First-principles data

When an O vacancy near the interface of amorphous HfO2 on monolayer MoS2 (1.1 Å into the amorphous HfO2 from interface 1, total charge +2, reaction: H in the O vacancy + H on a nearby anion → the vacancy + H2) is calculated with r2SCAN+rVV10 + transition-state theory with a kT/h prefactor (remark: one path at one site in one model; may include a change elsewhere in the stack; not checked against measurements), the log10 of the zero-point-corrected reverse rate per second (at 125 °C) is -0.4 and the log10 of the zero-point-corrected reverse rate per second (at 400 °C) is 5.2.